Calculated properties

PBEsol gives orthorhombic GaRu₃NbTi (#38) an average DOS within approximately ±0.2 eV of the Fermi level of 0.203 states/eV per atom, a Hill-averaged shear modulus GH of 111.7 GPa, an E_Hill of 290.4 GPa, a νH of 0.301, an isotropic aggregate VP of 6.280 km/s and a transverse elastic wave velocity in the polycrystal of 3.353 km/s.

r2SCAN predicts that AlGa3N4 (P-43m) has a theoretical density of 5.427 g/cm^3, a mean nearest-neighbour distance of 1.914 Å, a cell length a of 4.472 Å, an avg. distance from Ga to its 4 NNs of 1.951 Å and an avg. distance from Al to its 4 NNs of 1.892 Å.

LDA predicts that monoclinic FeRbTe₂ (#15) has a maximum local spin moment of 2.986 Bohr magnetons.

r2SCAN gives Rb2Li4PSb (Pmm2) (remark: without LO-TO splitting) a highest Γ-point phonon frequency of 455 cm⁻¹.